DFT results

- NbNi2Rh6 [C2/m, No. 12]: r2SCAN meta-GGA net moment 0.2 μB/atom
- Br8Na2PbU [P2/m, No. 10]: r²SCAN+U net moment 0.2 μB/atom
- VCrB [Cmcm]: r2SCAN meta-GGA net moment 0.0 μB/atom
- Li5FeO4 [Pbca]: r²SCAN+U net moment 0.0 μB/atom
- BiMnIn2S6 [P-1]: r2SCAN meta-GGA net moment 0.0 μB/atom
- CoO6TeZn [P-31c, No. 163]: r²SCAN+U net moment 0.0 μB/atom
- Fe6NbP4 [P-6m2, No. 187]: r2SCAN meta-GGA net moment 0.0 μB/atom
- CCrInSc2 [P4/mmm, No. 123]: r2SCAN meta-GGA net moment 0.0 μB/atom
- Ag5Cu2F12 [Cm, No. 8]: r²SCAN+U net moment 0.0 μB/atom
- IrO6Sb2 [P42/mnm, No. 136]: r2SCAN meta-GGA net moment 0.0 μB/atom
- Co2IrNi3 [Cmmm, No. 65]: r2SCAN meta-GGA net moment 1.2 μB/atom
- TiV2W [F-43m, No. 216]: r2SCAN meta-GGA net moment 0.0 μB/atom
- CsFeO6Ti2 [C2/c, No. 15]: r²SCAN+U net moment 0.0 μB/atom
- NaSrTiF6 [P212121]: r²SCAN+U net moment 0.1 μB/atom
- Ca3NbO6 [R-3, No. 148]: r2SCAN meta-GGA net moment 0.1 μB/atom
- Rb2UBr6 [Fm-3m]: r²SCAN+U net moment 0.2 μB/atom